First-principles data

Q: What does PBEsol on HSE06 geometries give for a pair made of a germanium-on-gallium substitution and a calcium-on-gallium substitution in wurtzite GaN [P6<sub>3</sub>mc, no. 186] (charge +1, spin 1/2, about C1 symmetry, nucleus: Ga with 4 N at 1.92 to 1.96 Å, 1.96 Å from the atom with the most spin, the lower in isotropic coupling's size of 2 such) (remark: the isotropic part lacks core polarization)?
A: The Fermi contact term for ⁶⁹Ga is -58.6 MHz and the Ga-69 dipolar hyperfine constant A<sub>dip</sub> (A∥ = A<sub>iso</sub> + 2A_dip) is 2.56 MHz.